Compound  Symmetry  Case  Theory  Remark  Result
MnCaCsCl6  No. 5  Se(Cl) center (site 1 of 3), substitution level 1/18  PBEsol+DMFT  -  largest lasting moment of a d shell in the paramagnet 4.765 μB; largest instantaneous moment of a d shell 4.789 μB
AgCu2  -  (11-20) film, about 8 Å thick ({211} on the underlying cubic axes), with Rh for the outermost Ag  HSE  doubtful  density of states within about 0.2 eV of the Fermi level 0.274 states/eV per atom
CaSb2O4  No. 12  sheet, 1L nanosheet  DFT-LDA  doubtful  mean electron mass 1.11 m_e
Cs2MgPbP2  P-4m2  -  r²SCAN  -  density of states within about 0.4 eV of the Fermi level 0.188 states/eV per atom